Calculated properties

According to PBE+D3(BJ), an atomically thin sheet of 6R-lead iodide in R-3m (4 ML) has an average nearest-neighbor distance ⟨dNN⟩ of 3.239 Å, a vertical distance between the top and bottom atoms of 24.96 Å and an average interlayer spacing of 7.053 Å.

According to DFT-PBEsol, CoNiGeSi(100) surface in P2_1 (t_film = 9.0 Å) has an average nearest-neighbor distance ⟨dNN⟩ of 2.315 Å, a film thickness (nucleus to nucleus) of 7.766 Å and a closest atom–atom distance of 2.265 Å.

At the DFT-PBE level, the (11-20) face of Co3Ge2 (cobalt germanide) in P-6m2 (t_film = 7.9 Å) shows an average nearest-neighbor distance ⟨dNN⟩ of 2.359 Å, a film thickness (nucleus to nucleus) of 6.200 Å and a closest atom–atom distance of 2.243 Å.

According to DFT-PBEsol, ordered PtS0.5Se0.5Te(11-20) surface in P3m1 (t_film = 7.8 Å) has an average nearest-neighbor distance ⟨dNN⟩ of 2.468 Å, a film thickness (nucleus to nucleus) of 6.225 Å and a closest atom–atom distance of 2.280 Å.

At the DFT (LDA) level, B2 VMn(110) surface (t_film = 9.9 Å) (remark: doubtful) shows an average nearest-neighbor distance ⟨dNN⟩ of 2.383 Å, a film thickness (nucleus to nucleus) of 7.935 Å and a closest atom–atom distance of 2.313 Å.

At the PBE+D3(BJ) level, an atomically thin sheet of rhombohedral bismuth triiodide (number of layers: 1) shows an average nearest-neighbor distance ⟨dNN⟩ of 3.097 Å, a vertical distance between the top and bottom atoms of 3.646 Å and a unit-cell parameter a of 7.540 Å.

At the DFT-PBEsol level, ordered In0.4Al0.6P(100) surface in Imm2 (t_film = 4.0 Å) shows an average nearest-neighbor distance ⟨dNN⟩ of 2.338 Å, a film thickness (nucleus to nucleus) of 2.551 Å and a closest atom–atom distance of 2.294 Å.

At the DFT-PBE level, the (100) face of W2FeB2 (tungsten iron boride) in Immm (t_film = 9.5 Å) (remark: doubtful) shows an average nearest-neighbor distance ⟨dNN⟩ of 2.073 Å, a film thickness (nucleus to nucleus) of 8.289 Å and a closest atom–atom distance of 1.776 Å.

At the DFT-PBE level, the (010) face of CoFe intermetallic in Cmme (t_film = 6.0 Å) shows an average nearest-neighbor distance ⟨dNN⟩ of 2.412 Å, a film thickness (nucleus to nucleus) of 4.058 Å and a closest atom–atom distance of 2.389 Å.

At the DFT-PBE level, a thin film exposing the (100) face of tungsten phosphide (~9 Å thick, outermost P replaced by C) shows an average nearest-neighbor distance ⟨dNN⟩ of 2.310 Å, a vertical distance between the top and bottom atoms of 6.448 Å and a nearest-neighbour distance from a substitution site to the rest of the slab of 2.208 Å.

According to DFT-PBEsol, the (11-20) face of NaInSe2 (sodium indium selenide) in R-3m (t_film = 7.9 Å) has an average nearest-neighbor distance ⟨dNN⟩ of 2.684 Å, a film thickness (nucleus to nucleus) of 6.860 Å and a closest atom–atom distance of 2.598 Å.

At the DFT-PBE level, ordered Zr0.5Ti0.5O2(001) surface in P2/c (t_film = 7.7 Å) shows an average nearest-neighbor distance ⟨dNN⟩ of 1.929 Å, a film thickness (nucleus to nucleus) of 6.192 Å and a closest atom–atom distance of 1.784 Å.

According to DFT-PBEsol, the (0001) surface of hcp Y in P63/mmc (13.9 Å film) has an average nearest-neighbor distance ⟨dNN⟩ of 3.437 Å, a film thickness (nucleus to nucleus) of 11.08 Å and a closest atom–atom distance of 3.421 Å.

At the DFT-PBE level, the (001) face of bunsenite (nickel oxide) (t_film = 6.3 Å) (remark: not the ground state) shows an average nearest-neighbor distance ⟨dNN⟩ of 2.074 Å, a film thickness (nucleus to nucleus) of 4.233 Å and a closest atom–atom distance of 2.041 Å.

According to DFT-PBEsol, In2AlSb2As(010) surface in Imm2 (t_film = 13.3 Å) has an average nearest-neighbor distance ⟨dNN⟩ of 2.626 Å, a film thickness (nucleus to nucleus) of 11.46 Å and a closest atom–atom distance of 2.553 Å.

At the DFT-PBEsol level, the (010) face of WTiO4 (tungsten titanium oxide) in Cmmm (t_film = 3.4 Å) shows an average nearest-neighbor distance ⟨dNN⟩ of 1.926 Å, a film thickness (nucleus to nucleus) of 2.582 Å and a closest atom–atom distance of 1.919 Å.